At the HSE06 level, tetragonal LuTi2InC in P4/mmm (with the lattice vectors of ScTi2InC) (remark: without LO-TO splitting) shows a highest Γ-point phonon frequency of 720 cm-1.

At the r2SCAN level, monoclinic CsZnAs in C2/m (remark: without LO-TO splitting) shows a highest Γ-point phonon frequency of 266 cm-1.

According to PBEsol, tetragonal CaTl2GeSe4 in I-42m (remark: without LO-TO splitting) has a highest Γ-point phonon frequency of 258 cm-1.

At the PBEsol level, cubic Laves phase NbCr2 (+1.6% [001] uniaxial strain) (remark: without LO-TO splitting) shows a highest Γ-point phonon frequency of 413 cm-1.